α-quartz silica (P3<sub>2</sub>21), nearest-neighbor Sn<sub>Si</sub>–N<sub>O</sub> pair, charge 0, spin 1/2, about C1 symmetry, nucleus: Sn with 3 O at 1.91 to 1.92 Å and 1 N at 1.99 Å, part of the defect, 1.99 Å from the atom with the most spin | PBEsol on HSE06 geometries (remark: the isotropic part lacks core polarization) | ¹¹⁹Sn isotropic hyperfine parameter 512 MHz | A<sub>dip</sub>(¹¹⁹Sn) (A∥ = A<sub>iso</sub> + 2A_dip) -12.3 MHz
gas-phase dissociative electron attachment e⁻ + GaMe(nBu) → GaMe + nBu⁻ | r2SCAN-D4//ωB97X-D3(BJ) (remark: not checked against measurements) | thermochemical threshold E<sub>th</sub>(0 K) 1.44 eV
non-crystalline HfO<sub>2</sub> with 6.7 F atoms per square nanometre, etch step *HfF5 + HCl(g) → *HfF5-Cl + H (on 1 O) (HCl splitting its H-Cl bond), at a site where one Hf atom starts bonded to F at 1.89, F at 2.06, F at 2.09, F at 2.15, F at 2.16, O at 1.96 Å, 1.19 nm² cell | RPBE//r2SCAN+rVV10 (remark: not checked against measurements; one patch of a glass that a learned potential made; one site of one small amorphous model; the surface is metastable, as it has a lower form) | activation energy from the adsorbed state 0.33 eV | ΔE<sub>TS</sub> (relative to the separated reactants) 0.45 eV | reverse activation energy 0.24 eV | largest cumulative energy rise between any state and a later one on the reaction pathway 0.45 eV
CH<sub>3</sub>C(C)CH<sub>3</sub>(ads) on NiAl(110) with Al/Ni termination | RPBE//rev-vdW-DF2 (remark: the same calculation in rev-vdW-DF2 missed its lab check) | reaction energy of formation from gaseous CH<sub>4</sub> and gaseous H<sub>2</sub> 4.75 eV
loss of one H atom from adsorbed N<sub>2</sub>H<sub>4</sub> to the Rh(211) surface, leaving NH<sub>2</sub>NH* and H*, at a NH precoverage of 9.4 per nm², simulation cell of 1.07 nm² in the surface plane | harmonic transition-state theory on optB88-vdW//rev-vdW-DF2 (remark: the same calculation in rev-vdW-DF2 missed its lab check on clean surfaces' barriers; the surface itself rearranges) | lg(k<sub>fwd</sub>/s⁻¹) at 200 °C 2.9 | lg(k<sub>fwd</sub>/s⁻¹) at 300 °C 4.5 | lg(k<sub>fwd</sub>/s⁻¹) at 400 °C 5.6 | log10 of the backward rate constant in site⁻¹ s⁻¹ at 300 °C and unit coverages 3.0 | common logarithm of the reaction probability per surface collision from the gas phase at 300 °C, layer blocking not included -5.7
(2×1)-reconstructed Ge(100) surface with each dimer capped by one OH and one H and all OH on the same side of the row, band of the O-H stretch of weakly hydrogen-bonded OH bonded to Ge (2 modes per cell) at the reacting site after the step O-H* + SiMe3(NMe2) → O-SiMe3* + HNMe2, lateral cell size 1.3 nm² | PBEsol (remark: not checked against measurements; the product may have lower forms) | IR intensity per cell from the dynamic dipole normal to the surface 22 km/mol
low-density amorphous InGaZnO<sub>4</sub> (5.24 g/cm³), O atom (neighbours Ga at 1.85 Å (which has 4 O), In at 2.16 Å (6 O), In at 2.24 Å (6 O), Zn at 2.30 Å (4 O); 2.74 Å from the defect) at interstitial H (charge 0; as H on metal; nearest metals Zn at 1.8 Å, In at 2.7 Å, In at 3.0 Å, Zn at 3.4 Å and Zn at 3.5 Å) | LAK on r2SCAN geometries (remark: a learned potential made the glass; this form is never the stable one in HSE06) | ¹⁷O isotropic hyperfine coupling constant -21.9 MHz | smallest-magnitude ¹⁷O A-tensor principal component -10.8 MHz | principal value of A(¹⁷O) with the second-largest magnitude -11.2 MHz | principal ¹⁷O hyperfine coupling constant of largest magnitude -43.6 MHz
gas-phase dissociative electron attachment e⁻ + SiCl3(OiPr) → SiCl3⁻ + OiPr | r2SCAN-D4//ωB97X-D3(BJ) (remark: not checked against measurements) | thermochemical threshold E<sub>th</sub>(0 K) 2.08 eV
the aqueous cleavage of the Si-O bond of Si(OH)F2-OSi(OH)3 (a cluster model of SiO2) by water (helped by H3PO4), 3 further explicit waters, etchant at 1 mol/L, associative path | LC-ωPBE-D3(BJ)/SMD//B3LYP-D4 (remark: this method missed its lab check; the change with temperature is unreliable) | common logarithm of the transition-state theory (TST) rate per bond per second in 1 molar etchant at 80 °C 2.4 | common logarithm of the transition-state theory (TST) rate per bond per second in 1 molar etchant at 160 °C 2.1
gas-phase reaction Al(CH3CH(CH2)CH3)2Cl → Al(CH3CH(CH2)CH3)2 + Cl | a collision-limit estimate on ωB97M-V//PBE0-D3(BJ) with Lindemann falloff (remark: not checked against measurements) | log k upper limit (base 10, k in s⁻¹) at 300 °C and 100 Pa N<sub>2</sub> -31.1
ionizing electron–NbF<sub>5</sub>(AsH<sub>3</sub>) collision in the gas phase that yields the NbF<sub>5</sub> cation, a neutral AsH<sub>3</sub> fragment and 2 free electrons | PBE0-D3(BJ)//ωB97X-D3(BJ) (remark: not checked against measurements) | thermochemical threshold E<sub>th</sub>(0 K) 13.51 eV
clean Mo(110), reaction Mo(CO)6 → Mo(CO)5* + CO* at a full inhibitor layer of pyridine (bound by pyridine → C5H4N* + ½ H2; 4.6 per nm²), less one molecule per cell,, lateral cell area: 1.54 nm² | optB88-vdW//r2SCAN+rVV10 (remark: not checked against measurements; the top may be a constrained point on the way into the layer) | saddle-point energy relative to the isolated reactants -0.22 eV | increase in TS energy caused by the inhibitor, relative to the uninhibited surface, each at its best site 4.10 eV
wurtzite ZnO containing 33.3 at.% calcium relative to total cations, zero stress, single Zn<sub>32</sub>Ca<sub>16</sub>O<sub>48</sub> SQS, lowest-energy unconstrained switching path found, 48 f.u. reversed | PBEsol (remark: not checked against measurements) | energy barrier to polarisation reversal, ΔE<sub>b</sub> 34.0 meV per formula unit
gaseous MoEt, name: ethylmolybdenum | B2GP-PLYP-D3(BJ)//ωB97X-D3(BJ) (remark: not checked against measurements; spin-contaminated) | vertical EA 0.41 eV | adiabatic electron affinity (AEA) 0.43 eV | vertical photodetachment energy of the anion 0.43 eV
the Si vacancy on Si-terminated CsCl-type RuSi(111), ideal cut, lowest-energy termination | PBEsol + transition-state theory with r2SCAN vibrations (remark: the same calculation in r2SCAN missed its lab check on pure metals' adatoms; this ideal face wouldn't be stable in equilibrium) | log10 of the defect diffusivity in cm²/s at 300 °C -6.9 | log10 of the mass-transfer surface diffusivity δ<sub>s</sub>·D<sub>s</sub> in cm^3/s at 100 °C, stoichiometric composition -40.2 | log10 of the mass-transfer surface diffusivity δ<sub>s</sub>·D<sub>s</sub> in cm^3/s at 300 °C, stoichiometric composition -29.2 | log10 of the mass-transfer surface diffusivity δ<sub>s</sub>·D<sub>s</sub> in cm^3/s at 400 °C, stoichiometric composition -26.2
isolated neutral Na–Ar diatomic system, lowest state found, referenced to the free atoms | scalar-relativistic LDA (remark: not checked against measurements) | interaction energy at a separation of 0.125 Å 10057.2 eV | interaction energy at a separation of 0.15 Å 7384.5 eV | interaction energy at a separation of 0.2 Å 4307.5 eV | interaction energy at a separation of 0.25 Å 2704.1 eV | interaction energy at a separation of 0.3 Å 1810.3 eV | interaction energy at a separation of 0.35 Å 1284.1 eV
B-doped layered hexagonal Al<sub>0.67</sub>Sc<sub>0.33</sub>N (16.7% of cation sites, layers held flat), ε<sub>xx</sub> = ε<sub>yy</sub> = -1% referred to the wurtzite phase's (0001) plane, one SQS realization, Al<sub>24</sub>Sc<sub>16</sub>B<sub>8</sub>N<sub>48</sub> | LDA (remark: not checked against measurements) | energy relative to the wz film 200.3 meV per formula unit
cubic yttrium oxide, F<sub>i</sub> center | r²SCAN (remark: the guest may have taken a host atom's site) | net atomic charge of F from Bader analysis, defect charge state +1 -0.86 e
gas-phase dissociative electron attachment e⁻ + Nb(NtBu)F → NbF + NtBu⁻ | r2SCAN-D4//ωB97X-D3(BJ) (remark: not checked against measurements) | thermochemical threshold E<sub>th</sub>(0 K) 4.95 eV
hydroxyl-terminated α-Al<sub>2</sub>O<sub>3</sub>(0001) at a bridging OH coverage of 15.3 nm⁻², surface O atom (bonded to H and 2 Al, and to Al of the adsorbate; donating an H bond to O; 0.2 Å above the adsorbate-free surface's top heavy atom) beside the adsorbed product of the step O-SiMe3* + Al2Me6 → O-Al2Me5* + SiMe4 (earlier: SiMe3(NMe2) binds at O-H and loses NMe2 as HNMe2), adsorbate coverage of 0.73 per nm² | HSE06 ΔSCF on r2SCAN+rVV10 geometries (remark: its lab check passed, but had no case like this; the product may have lower forms) | E<sub>B</sub>(O 1s) (adsorbate-free surface E<sub>vac</sub> = 0, calibrated to one experimental line) 536.11 eV | O 1s BE shift from the substrate signal 1.96 eV
diamond cubic Si (Fd-3m), interstitial Cu | r2SCAN with HSE06 band edges (remark: a lower state may be missing; less sure for a partly filled d or f shell; may be too deep; only probably shallow) | trap level E<sub>t</sub> − E<sub>v</sub> (0/+) 1.05 eV | trap depth E<sub>c</sub> − E<sub>t</sub> (0/+) 0.09 eV; vs observed: Si (Fd-3m): defect level below the conduction band = 0.15 eV (for Cu, donor, interstitial Cu)
a-InGaO (In:Ga = 1:1), O atom (bonded to 3 In and 1 Ga; to 2 In and 1 Ga without the defect; 3.97 Å from the defect) at an O vacancy holding one H (charge +1; as H on metal; the missing O was bonded to 2 In and 1 Ga; nearest metals In at 1.8 Å, In at 2.0 Å, Ga at 2.8 Å, In at 3.6 Å and Ga at 3.7 Å) | r²SCAN (remark: such values missed their lab check; a learned potential made the glass; includes a lasting rearrangement of the glass) | ¹⁷O NMR quadrupolar coupling parameter C_Q -2.22 MHz | electric field gradient asymmetry parameter 0.15
bare Ru(0001), C atom (bonded to H and 2 C, and to Ru of the surface) of intact adsorbed (benzene)(1,3-cyclohexadiene)ruthenium, coverage 0.99 per nm² | PBEsol ΔSCF on r2SCAN+rVV10 geometries (remark: its lab check passed, but had no case like this; partly dissociated, with a bond stretched by over 18%; at best metastable, as a reacted form is lower) | binding energy E<sub>b</sub> of the carbon 1s level with respect to the Fermi energy after calibration to one experimental line 283.81 eV
Ca2Cu2Ga (Immm), r2SCAN structure, axes a < b < c | r2SCAN + Boltzmann transport with a constant mean free path (remark: this method missed its lab check; the mean Hall coefficient's sign depends on the scattering that is assumed; so anisotropic that a polycrystal's value can lie far from the mean) | ordinary Hall coefficient for B ∥ a and ω<sub>cτ</sub> ≪ 1 at 295 K (R<sub>H</sub> < 0 for electrons) -2.97 ×10⁻¹⁰ m³/C | ordinary R<sub>H</sub> (B ∥ b, B → 0, 295 K) 2.88 ×10⁻¹⁰ m³/C | low-field ordinary Hall coeff. (295 K, B ∥ c, n-type negative) 3.43 ×10⁻¹⁰ m³/C | orientationally averaged weak-field ordinary Hall coefficient at 295 K 1.11 ×10⁻¹⁰ m³/C